First-principles data

RhIr4Nb5 in P4/mmm; PET-MAD-S 1.6 (machine-learned potential); formation energy from the elements: -0.55 eV atom⁻¹
ZrHf3Sb2As2 in P3m1, neutral Hf-on-Zr antisite (Hf_{Zr}), calculated in a cell of 32 atoms; r²SCAN; mean radial displacement of the defect's first coordination shell (positive outward): -0.017 angstrom; maximum host-atom displacement: 0.022 angstrom
NiIrNb6 in Pm-3, Ag-on-Ir substitution (Ag_{Ir}), sublattice concentration 1/4; r²SCAN; energy of substitution: 3.00 eV
Hg2Mo2NiIr3 in I4mm; r²SCAN; calculated density: 16.40 g/cm^3; avg. NN distance r_NN: 2.702 angstrom; unit cell dimension a: 3.983 angstrom; length of lattice vector c: 15.68 angstrom; average nearest-neighbor distance around Ir (CN = 12): 2.808 angstrom; average nearest-neighbor distance around Ni (CN = 12): 2.793 angstrom
Pb3MgS2Se2(10-10) surface in R-3m, 5.9 Å thick; HSE; electron affinity (EA): 3.77 eV
Fe4HfGe6(001) surface in I-42m, 8.6 Å thick; PBEsol+DMFT; long-time d-shell moment in the paramagnet (maximum over sites): 0.870 Bohr magnetons; largest equal-time local magnetic moment of any d shell: 1.963 Bohr magnetons; quasiparticle mass renormalisation: 1.732
WTaS2Se2 in R3m, Te-on-Se substitution (Te_{Se}) (next to 3 W), sublattice concentration 1/8; rVV10 (remark: doubtful: the average over energy may be far from the value at the Fermi level itself, and can even change the other way); electronic DOS in a window of about ±0.4 eV centered on the Fermi energy: 0.392 states/eV per atom
In4Al3AsSb6 in Cm, neutral As interstitial, 42-atom cell, from the pure elements; r²SCAN (remark: doubtful: it includes the strain energy of another functional's geometry); formation energy E_f: 2.08 eV